Calculated properties

compound & symmetry & method & formation energy per atom [eV atom⁻¹] \\
\hline
monoclinic Cu8LiZn5 & C2/m & PET-MAD-S 1.6 (machine-learned potential) & -0.1 \\
cubic Cr12Ir3Rh & Fm-3 & PBEsol & 0.0 \\